Task: estimate the r2SCAN result for substitutionally Al-doped w-CdSe (P6_3mc), Al on 6.25% of the Cd sites, 1.1×10²¹ cm⁻³ (periodically repeated neutral dopants, r2SCAN+rVV10 lattice constants of the pristine host, site symmetry 3m) (remark: not checked against measurements).
Answer: mean nearest-neighbour distance of aluminum 2.441 Å, shortest distance from Al to an atom in its first coordination shell 2.433 Å, longest bond length around Al 2.444 Å, off-site displacement of the aluminum atom 0.00 Å and mean nearest-neighbour distance at the substitution site in the pristine host 2.642 Å